DFT results

## bare ruthenium (0001) substrate compared with a beta-Si3N4 (0001) substrate exposing 6.0 OH and 6.0 NH sites per nm², initial uptake of tricarbonyl(trimethylenemethane)ruthenium after the inhibitor acetic acid (100 Pa; a layer with a one-molecule gap in each cell wherever it stays), partial pressure of the precursor: 10 Pa
transition-state theory on rev-vdW-DF2//r²SCAN+rVV10 (no better than guessing on published processes) results
remark: this method missed its lab check on sticking probabilities; first steps on ideal surfaces, not a film's selectivity; the slab has a lower form; this approach missed its lab check on selectivity; uptake on Ru(0001) is rough; uptake on hydroxylated Si3N4 may be too low
log₁₀(r(Ru(0001))/r(hydroxylated Si3N4)), T = 150 °C: -11.4